scandium trialuminide (Al₃Sc) (Pm3̄m), Ar randomly substituted for Sc, 5.8 per 100 lattice sites, or 23% of the Sc sites, atoms at rest, averaged over directions; r²SCAN + Kubo-Greenwood on PBEsol geometries (remark: over 15% unsure, as the sampled cells differ; many defects may have changed form on relaxing); residual resistivity: 72.9 μΩ cm; residual resistivity per defect concentration: 13 μΩ cm per % of sites
trichromium silicide (Cr₃Si) (Pm3̄n), anti-site disordering, long-range order parameter 0.75, where 1 is ordered and 0 random, begun with parallel moments, atoms at rest, averaged over directions, two spin channels in parallel; LDA + Kubo-Greenwood on PBEsol geometries (remark: not checked against measurements; spin mixing could raise it); residual resistivity: 99.1 μΩ cm
rhodium aluminide (RhAl) (Pm3̄m), Cl randomly substituted for Rh, 11.8 per 100 lattice sites, or 24% of the Rh sites, atoms at rest, averaged over directions; r²SCAN + Kubo-Greenwood on PBEsol geometries (remark: the lattice partly rebuilt itself on relaxing; a cell changed shape, which a film might not allow; not fully relaxed); residual resistivity: 286 μΩ cm; residual resistivity per defect concentration: 24 μΩ cm per % of sites
Al (Fm-3m), randomly placed Ti atoms on Al sites, 5.8 per 100 lattice sites, atoms at rest, averaged over directions; LDA + Kubo-Greenwood on PBEsol geometries; residual resistivity: 32.5 μΩ cm; residual resistivity per defect concentration: 5.6 μΩ cm per % of sites
zirconium trialuminide (Al₃Zr) (I4/mmm), nitrogen atoms inserted at random interstitial positions, D023 structure, 5.8 per 100 lattice sites, atoms at rest, averaged over directions; r²SCAN + Kubo-Greenwood on PBEsol geometries (remark: not checked against measurements; the interstitials may not be on their most stable site); residual resistivity: 83.8 μΩ cm; residual resistivity per defect concentration: 15 μΩ cm per % of sites
tantalum metal (Ta) (Im3̄m), I randomly substituted for Ta, 3.0 per 100 lattice sites, atoms at rest, averaged over directions; LDA + Kubo-Greenwood on PBEsol geometries; residual resistivity: 20.8 μΩ cm; residual resistivity per defect concentration: 6.9 μΩ cm per % of sites
nickel monoaluminide (NiAl) (Pm3̄m), V randomly substituted for Al, 2.8 per 100 lattice sites, or 6% of the Al sites, begun with parallel moments, atoms at rest, averaged over directions, two spin channels in parallel; r²SCAN + Kubo-Greenwood on PBEsol geometries (remark: spin mixing could raise it; this functional tends to overestimate metals' moments); residual resistivity: 33.3 μΩ cm; residual resistivity per defect concentration: 12 μΩ cm per % of sites
Ti₇₂B₁₈N₁₀ in the amorphous state, melt-quenched, atoms at rest; PBEsol + Kubo-Greenwood (remark: the same calculation in r2SCAN missed its lab check on glasses; a learned potential made the glass); residual resistivity: 176 μΩ cm
copper (Cu) (Fm3̄m), Br randomly substituted for Cu, 5.8 per 100 lattice sites, atoms at rest, averaged over directions; r²SCAN + Kubo-Greenwood on PBEsol geometries; residual resistivity: 51.6 μΩ cm; residual resistivity per defect concentration: 8.9 μΩ cm per % of sites
dicobalt silicide (Co₂Si) (Pnma), Co randomly substituted for Si, 12.0 per 100 lattice sites, or 36% of the Si sites, begun with parallel moments, atoms at rest, averaged over directions, two spin channels in parallel; LDA + Kubo-Greenwood on PBEsol geometries (remark: may be somewhat high, as the method gives the perfect crystal a resistivity too; spin mixing could raise it; unreliable and perhaps mostly an artifact, as the method gives even the perfect crystal a sizable resistivity; the host has few or slow carriers, so it may be off severalfold; functionals differ widely on it; any ferromagnetism of this host is weak, and may not be real); residual resistivity: 93.0 μΩ cm; residual resistivity per defect concentration: 7.8 μΩ cm per % of sites
CoSi2 (Fm-3m), randomly placed F atoms on Co sites, 12.1 per 100 lattice sites, or 36% of the Co sites, atoms at rest, averaged over directions; PBEsol + Kubo-Greenwood (remark: the true value may be far higher, owing to localization; the lattice partly rebuilt itself on relaxing; a cell changed shape, which a film might not allow); residual resistivity: 351 μΩ cm; residual resistivity per defect concentration: 29 μΩ cm per % of sites
Ru-Al compound Ru₂Al₃ (I4/mmm), Ru randomly substituted for Al, 12.0 per 100 lattice sites, or 20% of the Al sites, begun with parallel moments, atoms at rest, averaged over directions, two spin channels in parallel; r²SCAN + Kubo-Greenwood on PBEsol geometries (remark: spin mixing could raise it; some moments ended antiparallel, which may not be the lowest order; a cell changed shape, which a film might not allow; this functional tends to overestimate metals' moments); residual resistivity: 282 μΩ cm; residual resistivity per defect concentration: 24 μΩ cm per % of sites
metallic rhodium (Rh) (Fm3̄m), Br randomly substituted for Rh, 5.8 per 100 lattice sites, atoms at rest, averaged over directions; PBEsol + Kubo-Greenwood; residual resistivity: 23.0 μΩ cm; residual resistivity per defect concentration: 4.0 μΩ cm per % of sites
Ru₅₀Zr₅₀ in the amorphous state, melt-quenched, atoms at rest; r²SCAN + Kubo-Greenwood on PBEsol geometries (remark: this method missed its lab check on glasses; a learned potential made the glass); residual resistivity: 163 μΩ cm
iridium (Ir) (Fm3̄m), Ag randomly substituted for Ir, 5.8 per 100 lattice sites, atoms at rest, averaged over directions; LDA + Kubo-Greenwood on PBEsol geometries; residual resistivity: 18.6 μΩ cm; residual resistivity per defect concentration: 3.2 μΩ cm per % of sites
zirconium disilicide (ZrSi₂) (Cmcm), oxygen atoms inserted at random interstitial positions, 5.9 per 100 lattice sites, atoms at rest, averaged over directions; LDA + Kubo-Greenwood on PBEsol geometries (remark: not checked against measurements); residual resistivity: 105 μΩ cm; residual resistivity per defect concentration: 18 μΩ cm per % of sites
molybdenum (Mo) (Im3̄m), Mg randomly substituted for Mo, 6.0 per 100 lattice sites, atoms at rest, averaged over directions; LDA + Kubo-Greenwood on PBEsol geometries; residual resistivity: 32.0 μΩ cm; residual resistivity per defect concentration: 5.3 μΩ cm per % of sites
nickel monosilicide (NiSi) (Pnma), F randomly substituted for Si, 3.1 per 100 lattice sites, or 6% of the Si sites, atoms at rest, averaged over directions; r²SCAN + Kubo-Greenwood on PBEsol geometries (remark: a cell changed shape, which a film might not allow); residual resistivity: 86.3 μΩ cm; residual resistivity per defect concentration: 28 μΩ cm per % of sites
Ru₄₈Mo₁₂N₄₀ in the amorphous state, melt-quenched, atoms at rest; r²SCAN + Kubo-Greenwood on PBEsol geometries (remark: this method missed its lab check on glasses; some light atoms bonded to each other; not fully relaxed; a learned potential made the glass); residual resistivity: 191 μΩ cm
titanium disilicide (TiSi₂) (Fddd), Ta randomly substituted for Ti, 11.9 per 100 lattice sites, or 36% of the Ti sites, atoms at rest, averaged over directions; PBEsol + Kubo-Greenwood (remark: the extrapolation to zero broadening is over 20% unsure); residual resistivity: 13.4 μΩ cm; residual resistivity per defect concentration: 1.1 μΩ cm per % of sites
Ru₄₈Si₁₂O₄₀ in the amorphous state, melt-quenched, atoms at rest; r²SCAN + Kubo-Greenwood on PBEsol geometries (remark: this method missed its lab check on glasses; the true value may be far higher, owing to localization; its elements have begun to separate, so it may depend on the cell's size; not fully relaxed; a learned potential made the glass); residual resistivity: 343 μΩ cm
tungsten (W) (Im3̄m), Pd randomly substituted for W, 12.0 per 100 lattice sites, atoms at rest, averaged over directions; PBEsol + Kubo-Greenwood; residual resistivity: 65.6 μΩ cm; residual resistivity per defect concentration: 5.5 μΩ cm per % of sites
Mo3Si (Pm-3n), randomly placed F atoms on Mo sites, 6.2 per 100 lattice sites, or 8% of the Mo sites, atoms at rest, averaged over directions; r²SCAN + Kubo-Greenwood on PBEsol geometries (remark: many defects may have changed form on relaxing); residual resistivity: 107 μΩ cm; residual resistivity per defect concentration: 17 μΩ cm per % of sites
hafnium mononitride (HfN) (Fm3̄m), W randomly substituted for Hf, 12.0 per 100 lattice sites, or 24% of the Hf sites, atoms at rest, averaged over directions; PBEsol + Kubo-Greenwood; residual resistivity: 137 μΩ cm; residual resistivity per defect concentration: 11 μΩ cm per % of sites
dihafnium silicide (Hf₂Si) (I4/mcm), randomly located hafnium vacancy defects (V_Hf), 6.2 per 100 lattice sites, or 9% of the Hf sites, atoms at rest, averaged over directions; r²SCAN + Kubo-Greenwood on PBEsol geometries (remark: not fully relaxed); residual resistivity: 154 μΩ cm; residual resistivity per defect concentration: 25 μΩ cm per % of sites
zirconium mononitride (ZrN) (Fm3̄m), Cu randomly substituted for Zr, 2.9 per 100 lattice sites, or 6% of the Zr sites, atoms at rest, averaged over directions; LDA + Kubo-Greenwood on PBEsol geometries; residual resistivity: 15.0 μΩ cm; residual resistivity per defect concentration: 5.2 μΩ cm per % of sites